First-principles data

We ran PET-OMat-S (machine-learned potential) on Zr2Pt in No. 71 and found that its bulk elastic modulus is 135 GPa.
When ScInN in No. 166 is calculated with DFT-PBEsol, the bulk elastic modulus is 57 GPa.
When Ga3BNAs3 in No. 38 is calculated with PET-MAD-S 1.6 (machine-learned potential), the bulk elastic modulus is 94 GPa.
When HfScCu in No. 129 is calculated with MACE-MPA-0 (machine-learned potential), the bulk elastic modulus is 74 GPa.
When ZrNiAuAl in P-3m1 is calculated with PET-OMat-S (machine-learned potential), the bulk elastic modulus is 138 GPa.
When AuAsSe4 in No. 2 is calculated with HSE06+D3(BJ), the bulk elastic modulus is 20 GPa.
We ran DFT-PBEsol on TaMoCoPt in Pmmm and found that its bulk elastic modulus is 274 GPa.
We ran DFT (r2SCAN) on NiPdIn2 in P4/mmm and found that its bulk elastic modulus is 135 GPa.
We ran MACE-MPA-0 (machine-learned potential) on Y3SbSe2 in No. 71 and found that its bulk elastic modulus is 66 GPa.
We ran SevenNet-l3i5 (machine-learned potential) on HfPb2GeO8 in No. 35 and found that its bulk elastic modulus is 150 GPa.
When Mg5InAl in No. 123 is calculated with DFT-PBEsol, the bulk elastic modulus is 40 GPa.
We ran MACE-MPA-0 (machine-learned potential) on TiAgSn in No. 194 and found that its bulk elastic modulus is 89 GPa.